First-principles data

Ba2TeCl3 [#1] was studied in r2SCAN+rVV10, where its formation energy from the elements equals -2.56 eV atom⁻¹.

K5Ni2O6 [#8] was studied in DFT (r2SCAN), where its formation energy from the elements equals -1.31 eV atom⁻¹.

LiSO3F [#12] was studied in DFT (r2SCAN), where its formation energy from the elements equals -1.92 eV atom⁻¹.

Na4P2S7 [Fmm2] was studied in r2SCAN+rVV10, where its formation energy from the elements equals -0.92 eV atom⁻¹.

YScGe [#129] was studied in DFT (r2SCAN), where its formation energy from the elements equals -0.83 eV atom⁻¹.

CaMoO4 [P4/nbm] was studied in DFT (r2SCAN), where its formation energy from the elements equals -2.71 eV atom⁻¹. When CaMoO4 (I41/a) is measured, the formation enthalpy is -1541.4 kJ/mol (single crystal, 298 K).

Within r2SCAN+U+rVV10, Mn2Mo3O8 [#160] is found to have a formation energy from the elements of -1.87 eV atom⁻¹.

Within DFT (r2SCAN), Sr2MnSbO6 [Fm-3m] is found to have a formation energy from the elements of -2.47 eV atom⁻¹.

Within DFT (r2SCAN), ZnBe3O4 [Pmn21] is found to have a formation energy from the elements of -2.60 eV atom⁻¹.

Within r2SCAN+rVV10, RbTlCl2 [#225] is found to have a formation energy from the elements of -1.74 eV atom⁻¹.

Pd2CuGe [#225] was studied in DFT (r2SCAN), where its formation energy from the elements equals -0.30 eV atom⁻¹.

FeNbMo2Se8 [#25] was studied in r2SCAN+rVV10, where its formation energy from the elements equals -0.67 eV atom⁻¹.

SrSO4 [#141] was studied in hybrid DFT (HSE06), where its formation energy from the elements equals -2.29 eV atom⁻¹. Experiment gives SrSO4 (Pnma) a formation enthalpy of -1444.7 kJ/mol (298 K).

SrMnSi [#129] was studied in DFT (r2SCAN), where its formation energy from the elements equals -0.46 eV atom⁻¹.

TaRhGe [#62] was studied in DFT (PBE), where its formation energy from the elements equals -0.54 eV atom⁻¹.

Within r2SCAN+D4, SiHIF2 [#4] is found to have a formation energy from the elements of -1.78 eV atom⁻¹.